DFT results

AlGa2N3 (space group Cm), neutral vacancy on the nitrogen sublattice (VN) (site 3 of 6), 36-atom simulation cell, with respect to the elemental phases by r2SCAN meta-GGA => formation energy 4.31 eV
Al4CuPt3 (space group R3), neutral vacancy on the copper sublattice (VCu), 32-atom simulation cell, with respect to the elemental phases by PET-OMAD-S (machine-learned potential) => formation energy 0.45 eV
YNiAl (space group P-62m), neutral Al-on-Ni antisite (9-fold site), 27-atom cell, from the pure elements by DFT-LDA (remark: doubtful: it includes the strain energy of another functional's geometry) => formation energy 0.06 eV
MoSSe (space group P-6m2), neutral vacancy on the sulfur sublattice (VS), 24-atom simulation cell, with respect to the elemental phases by optB86b-vdW (remark: doubtful: it includes the strain energy of another functional's geometry) => formation energy 3.52 eV
ordered Ta0.5Nb0.5C (space group P-3m1), neutral nitrogen in an interstitial position (N_{i}), 32-atom simulation cell, with respect to the elemental phases by GGA-PBEsol => formation energy 2.34 eV
NbHf2TiO8 (space group Pmmm), neutral vacancy on the oxygen sublattice (VO) (next to 2 Hf and 1 Nb), 36-atom simulation cell, with respect to the elemental phases by DFT-LDA => formation energy 7.22 eV
CoNi3GeSi3 (space group Pm), neutral Ge vacancy, 32-atom cell, from the pure elements by r2SCAN+rVV10 (remark: doubtful: it includes the strain energy of another functional's geometry) => formation energy 2.23 eV
W3Ti3Sb2 (space group R32), neutral vacancy on the antimony sublattice (VSb), 32-atom simulation cell, with respect to the elemental phases by r2SCAN meta-GGA (remark: doubtful: it includes the strain energy of another functional's geometry) => formation energy 4.45 eV
Ti2AlN (space group P63/mmc), neutral Al interstitial, 32-atom cell, from the pure elements by GGA-PBE (remark: doubtful: it includes the strain energy of another functional's geometry) => formation energy 3.58 eV
Zn3Be2S4Se (space group R3m), neutral selenium-on-sulfur antisite defect (SeS) (site 2 of 4), 40-atom simulation cell, with respect to the elemental phases by SevenNet-l3i5 (machine-learned potential) => formation energy 0.52 eV
GaLaSrO4 (space group I4mm), neutral strontium-on-lanthanum antisite defect (SrLa), 35-atom simulation cell, with respect to the elemental phases by DFT-LDA (remark: doubtful: it includes the strain energy of another functional's geometry) => formation energy 3.45 eV
Nb (space group Im-3m), neutral monovacancy (VNb), 32-atom simulation cell, with respect to the elemental phases by GFN1-xTB (tight binding) => formation energy 0.59 eV; vs measured: Nb (bcc, Im-3m): vacancy formation energy 2.65 eV
GaBS2 (space group P-6m2), neutral Ga-on-B antisite, 32-atom cell, from the pure elements by rev-vdW-DF2 => formation energy -0.26 eV
Al5Cu2PtCo2 (space group P4mm), neutral vacancy on the aluminum sublattice (VAl) (site 1 of 5), 40-atom simulation cell, with respect to the elemental phases by PET-OMat-S (machine-learned potential) => formation energy 2.01 eV
SnSi5C6 (space group P3m1), neutral lithium in an interstitial position (Li_{i}), 48-atom simulation cell, with respect to the elemental phases by GGA-PBEsol (remark: doubtful) => formation energy 2.31 eV
AlGa4As2Sb3 (space group R3m), neutral aluminum-on-antimony antisite defect (AlSb) (site 3 of 3), 30-atom simulation cell, with respect to the elemental phases by GGA-PBE => formation energy 1.49 eV
ordered Ge0.75Si0.25 (space group P3m1), neutral oxygen in an interstitial position (O_{i}), silicon-rich, 32 atoms/cell by GGA-PBE (remark: doubtful: it includes the strain energy of another functional's geometry) => formation energy -1.85 eV
AlIn2P2Sb (space group P-3m1), neutral vacancy on the indium sublattice (VIn), 24-atom simulation cell, with respect to the elemental phases by PET-MAD-S 1.6 (machine-learned potential) => formation energy 0.93 eV
ordered Hf0.75Zr0.25O2 (space group I-42m), neutral hydrogen in an interstitial position (H_{i}), 24-atom simulation cell, with respect to the elemental phases by MACE-MPA-0 (machine-learned potential) => formation energy 0.66 eV
NbTaLi2O6 (space group R3), neutral vacancy on the lithium sublattice (VLi) (site 1 of 2), 40-atom simulation cell, with respect to the elemental phases by SevenNet-0 (machine-learned potential) => formation energy 4.32 eV
TaTiSi2 (space group P-6m2), neutral vacancy on the tantalum sublattice (VTa), 36-atom simulation cell, with respect to the elemental phases by optB88-vdW (remark: doubtful: it includes the strain energy of another functional's geometry) => formation energy 1.38 eV
Hf2SSe2Te (space group P3m1), neutral tellurium self-interstitial (Te_{i}), 24-atom simulation cell, with respect to the elemental phases by RPBE (remark: doubtful: it includes the strain energy of another functional's geometry) => formation energy 3.30 eV
ZrHfSe3Te (space group P3m1), neutral hafnium-on-zirconium antisite defect (HfZr), 24-atom simulation cell, with respect to the elemental phases by r2SCAN+D3(BJ) => formation energy 0.07 eV
ZnMgSi2N4 (space group Pc), neutral vacancy on the silicon sublattice (VSi) (site 2 of 2), 32-atom simulation cell, with respect to the elemental phases by SevenNet-l3i5 (machine-learned potential) => formation energy 11.29 eV